We ran HSE06 on r²SCAN geometries on an O atom (bonded to 3 Ga; 3.28 Å from the defect) at an O vacancy (charge 0; the missing O was bonded to 3 Ga; nearest metals Ga at 1.5 Å, Ga at 1.5 Å, Ga at 2.0 Å, Ga at 3.2 Å and Zn at 3.3 Å) in Ga-Zn-O in the amorphous phase (Ga:Zn at. ratio 5:1) (remark: such values missed their lab check; a learned potential made the glass) and found that its NQCC C_Q for ¹⁷O is 5.27 MHz.